According to B2GP-PLYP-D3(BJ)//ωB97X-D3(BJ), the gas-phase dissociative ionization e⁻ + YCl2I → YCl2⁺ + I + 2 e⁻ (remark: not checked against measurements) has a thermochemical threshold energy at 0 K of 10.50 eV. At the CCSD(T)//ωB97X-D3(BJ) level, the dissociative attachment of a free electron to SnHF (gas phase, products SnF⁻ and H) (remark: not checked against measurements) shows a thermochemical threshold energy at 0 K of 1.44 eV.